Calculated properties

When aqueous-phase [Hf(C6H4O2)(H2O)6]2+ (dodecahedral, singlet, ligand bound by 2 phenolic O; ligand, in any protonation state: catecholate) is calculated with B3LYP-D4/C-PCM with no outer waters, the shortest bond length from Hf to the ligand's phenolic O is 2.058 Å, the longest bond length from Hf to the ligand's phenolic O is 2.087 Å, the distance from Hf to the nearest coordinated water oxygen is 2.251 Å and the longest Hf–OH2 bond length is 2.324 Å.

When boron trapped by the tantalum vacancy in Ta2AlC in P6_3/mmc, hexagonal (B next to 2 Al and 4 Ta, one Al atom moved from its own site to a site of Ta, including the vacancy's formation, B taken from α-rhombohedral B, removed Ta referred to the pure element) is calculated with RPBE on rescaled r2SCAN geometries (remark: not checked against measurements; a site further from the vacancy may bind it more), the solution energy without ZPE correction is 4.12 eV.

When a neutral N atom on Si's site in −3.0% biaxially strained Si(001)-2×1 with H termination (periodic cell with a 2.22 nm² cross section) is calculated with r2SCAN+rVV10 (remark: includes a rearrangement of the surface), the Hirshfeld charge of the N atom (in the top atomic layer) is -0.22 e, the Hirshfeld charge of the N atom (in the third atomic layer (between the dimer rows)) is -0.32 e, the Hirshfeld charge of the N atom (in the third atomic layer (under a dimer row)) is -0.32 e, the Hirshfeld charge of the N atom (in the fourth atomic layer (between the dimer rows)) is -0.31 e, the Hirshfeld charge of the N atom (in the fourth atomic layer (under a dimer row)) is -0.24 e and the Hirshfeld charge of the N atom (in the sixth atomic layer) is -0.31 e.

We ran PBE0-D3(BJ)/SMD//B3LYP-D4 on the wet-etch step in which H3PO4 in water breaks the Ti-O bond of the TiO2 cluster model Ti(OH)3-OTi(OH)3 (+1 explicit H₂O, etchant 1 mol/L, metal coordinates the incoming group first) (remark: this method missed its lab check; includes the metal's uptake of water; the metal may hold too few waters; forms with a further bridge, which can be much lower, were left out) and found that its G_rel of intermediate 3 (bond intact, new non-H2O ligand on metal, zero at separated reactants, 25 °C) is -8.9 kJ mol⁻¹ and its Gibbs free energy of the product complex relative to the separated reactants at 25 °C is -8.9 kJ mol⁻¹.

When the loss of one H atom from adsorbed CH2N to the Co/Si-terminated CoSi2(110) surface, leaving HCN* and H* is calculated with harmonic transition-state theory on optB88-vdW//rev-vdW-DF2 (remark: the same calculation in rev-vdW-DF2 missed its lab check on barriers), the log10 of the forward rate constant in s⁻¹ at 200 °C is 1.7, the log10 of the forward rate constant in s⁻¹ at 300 °C is 3.6, the log10 of the forward rate constant in s⁻¹ at 400 °C is 5.0 and the log10 of the site-normalized backward rate constant in s⁻¹ at unit coverages, 300 °C is 7.6.

When Nd-doped rocksalt AlN with 4.17% of the cation sites substituted (σ = 0, single SQS configuration, Al46Nd2N48) is calculated with PBEsol (remark: the same calculation in r2SCAN+rVV10 missed its lab check), the relative energy (wurtzite phase = 0) is 293.7 meV per formula unit.

When a free-standing (010) film of 6 cation layers cut from polar orthorhombic (Pca21) Hf0.5Zr0.5O2 (polar axis c, Hf and Zr in alternate planes, with 1 HCl taken up on each face per 27 Å² cell) is calculated with HSE06 on r2SCAN+rVV10 geometries (remark: not checked against measurements; the bare film is only metastable; sensitive to the arrangement of H), the ionisation energy minus that of the adsorbate-free film (taken from the bulk valence band edge, mean of both sides) is 0.57 eV.

We ran PBEsol on HSE06 geometries on substitutional N neighboring substitutional S in elemental silicon-I (charge 0, spin 1/2, about C3v symmetry, nucleus: Si with 4 Si at 2.36 to 2.37 Å, 5.92 Å from the atom with the most spin, mean of 6 alike) (remark: the cell is far too small for this state; sensitive to the k-mesh) and found that its net spin within the atom's Voronoi cell is 0.007 electrons.

We ran harmonic transition-state theory on RPBE//rev-vdW-DF2 on the reaction HCOOH* → HCO* + OH* on Ir(111) precovered with 3.9 CO per nm² (1.03 nm² cell) (remark: any barrier to entering the layer is left out) and found that its log10 γ (reaction probability per gas-phase collision with the surface, no blocking by the layer, 300 °C) is -13.9.

We ran rev-vdW-DF2 on F* on Si-terminated NbSi2(10-12) pre-covered with 13.7 Si nm⁻² (simulation cell of 1.53 nm² in the surface plane) (remark: this method missed its lab check on clean surfaces; the surface itself rearranges; the layer has a lower arrangement that the search missed) and found that its surface binding energy of the adsorbate, Eb (negative if bound) is -5.47 eV and its change in adsorbate binding energy from the clean surface (positive = weakened, negative = strengthened) is -0.32 eV.

When the [1-12] step on the (110) surface of elemental rhodium in Fm-3m, cubic (1 ML high, unreconstructed) is calculated with LDA on rescaled PBEsol geometries (remark: not checked against measurements; not converged with the slab's thickness or the k-mesh; not resolved from the numerical error), the step-step interaction coefficient A (energy per unit length A/w², terrace width w) is 170 meV Å.

When an In atom (with a share of the trapped electrons; neighbours O at 2.09, 2.10 and 2.11 Å; nearest metal In at 2.74 Å; 1.82 Å from the defect) at an O vacancy (charge 0; the missing O was bonded to 3 In and 1 Zn; nearest metals In at 1.8 Å, In at 2.1 Å, Zn at 2.4 Å, In at 2.4 Å and Ga at 2.9 Å) in amorphous oxide with a metal composition of In:Ga:Zn = 3:1:1 is calculated with LAK ΔSCF on r2SCAN geometries (remark: not checked against measurements; a learned potential made the glass), the In 3d BE shift vs. mean In BE of the defect-free film is -0.10 eV.

When vanadium diffusion via vacancies in tungsten hemicarbide in P-31m, trigonal (occupying the W lattice site, associated with a missing W atom) is calculated with r2SCAN (remark: not checked against measurements), the impurity–vacancy binding energy (positive if attractive) is -0.01 eV.

We ran PW6B95-D3(BJ)//ωB97X-D3(BJ) on the gas-phase Ru(CH3)F4···Al(CH3)3 adduct formed prior to ligand exchange to Ru(CH3)2F3 and Al(CH3)2F (on the quartet potential energy surface) (remark: not checked against measurements) and found that its enthalpy relative to the separated reactants at 298 K is -116.5 kJ mol⁻¹.

We ran LAK on r2SCAN geometries on a Zn atom (bonded to 4 O; 3.48 Å from the defect) at an O vacancy with one H 3.9 Å away (charge -1; as H on metal; the missing O was bonded to 4 Zn; the metals nearest to the vacant site are Zn at 1.6 Å, Zn at 1.8 Å, Zn at 1.9 Å, Zn at 2.1 Å and Zn at 2.9 Å) in amorphous Ga-Zn mixed oxide with a molar Ga-to-Zn ratio of 1:2 (remark: such values missed their lab check; a learned potential made the glass; it may ionize in a larger cell; metals trap two of the electrons, and in HSE06 such forms are almost never as stable as charge +1) and found that its C_Q(⁶⁷Zn) is 9.6 MHz.

When AlN (wurtzite), Mg content 16.7% and Sn content 16.7% of cation sites (zero stress, single Al32Mg8Sn8N48 SQS, lowest-energy unconstrained switching path found, 48 f.u. reversed) is calculated with HSE06 on r2SCAN+rVV10 geometries, the computed Eg (at the transition state) is 2.66 eV.

When SiH2Cl2* ⟶ SiHCl2* + H* on a 15.8 nm⁻² Si-precovered, Si-terminated PtSi(011) surface (b < a < c) (simulation cell of 1.58 nm² in the surface plane) is calculated with r2SCAN+rVV10//rev-vdW-DF2 (remark: the same calculation in rev-vdW-DF2 missed its lab check on clean surfaces' barriers; the surface itself rearranges; the layer rearranges into a higher form than its reference, and a lower one may exist; the layer rearranges into a lower form than its reference; an adsorbed state may be short-lived; the search may have missed a lower arrangement of the layer), the reverse activation barrier from the separately adsorbed products is 1.62 eV.

When Al on Si's site next to Cl on C's site in 4H-SiC in P63mc (4H polytype, charge -1, spin 1/2, on the hexagonal site of C and the quasi-cubic site of Si, about C1 symmetry, nucleus: C with 4 Si at 1.88 to 1.89 Å, 4.39 Å from the atom with the most spin, mean of 2 alike) is calculated with r2SCAN on HSE06 geometries (remark: in a test radical the isotropic part was over 25% off the all-electron value), the A_iso(¹³C) is 24.9 MHz and the ¹³C anisotropic hyperfine parameter b (A∥ = a + 2b) is 1.27 MHz.

When Ta impurity in trimolybdenum silicide in Pm-3n, cubic (Δμi ≤ 0 and vacancy E_f ≥ 0 as the only bounds on the rich limits, no limits from other compounds) is calculated with RPBE on r2SCAN geometries (remark: the same calculation in r2SCAN missed its lab check; this route is in doubt), the equilibrium Ea for Mo-vacancy-assisted diffusion from the ground-state site, Mo-rich is 5.04 eV and the equilibrium activation energy for diffusion by the Mo vacancy mechanism, relative to its most stable site (Si-rich limit) is 4.63 eV.

We ran r2SCAN ΔSCF on r2SCAN+rVV10 geometries on a C atom (in C2H5Zn; bonded to 2 H, C and Zn) of the adsorbed product of the step ZnEt2 → ZnEt* + Et* on bare Ni(111) slab (surface coverage 1.20 nm⁻²) (remark: its lab check passed, but had no case like this; the product may have lower forms) and found that its BE(C 1s) relative to the Fermi edge with single-line experimental calibration is 283.13 eV.

We ran ωB97M-V/SMD//B3LYP-D4 on the oxidation of the Si-Si bond in the Si(OH)3-Si(SiH3)2GeH3 cluster (a model for SiGe) by the HO2⁻ anion in aqueous medium (1 M etchant, +3 explicit H2O, multi-step oxidation) (remark: this method missed its lab check) and found that its gas-phase ΔEel part of the activation Gibbs energy at 25 °C is 24.0 kJ mol⁻¹, its continuum solvation component of the Gibbs free energy barrier at 25 °C is 18.4 kJ mol⁻¹, its zero-point vibrational energy (ZPVE) contribution to the Gibbs energy of activation at 25 °C is -4.3 kJ mol⁻¹, its thermal enthalpy term in the activation free energy at 25 °C is -0.9 kJ mol⁻¹ and its entropic component of the activation free energy (−TΔS, 25 °C) is 2.8 kJ mol⁻¹.

We ran rev-vdW-DF2 on N(ads) on the Al-terminated (100) face of NiAl (N at its most stable site, 1.5 atoms/nm²) and found that its maximum host-atom displacement Δr_max is 0.27 Å and its energy cost of distorting the host lattice is 0.16 eV.

We ran transition-state theory on PBEsol on a single Y adatom on monolayer WSe2 (remark: the same calculation in r2SCAN+rVV10 missed its lab check on barriers; a closer site of lower spin may have been missed; assumes that the spin changes freely along the path; the prefactor is assumed, and may be tenfold off) and found that its hop frequency per pathway in the easiest direction at 25 °C is 410 s⁻¹, its hop frequency per pathway in the easiest direction at 100 °C is 58000 s⁻¹, its hop frequency per pathway in the easiest direction at 250 °C is 1.7e+07 s⁻¹ and its hop frequency per pathway in the easiest direction at 400 °C is 4.4e+08 s⁻¹.

When the gas-phase ion-pair formation e⁻ + Hf(allyl)(NMe2)3 → Hf(allyl)(NMe2)2⁺ + NMe2⁻ + e⁻ is calculated with PBE0-D3(BJ)//ωB97X-D3(BJ) (remark: not checked against measurements), the reaction threshold energy from thermochemistry at 0 K is 8.36 eV.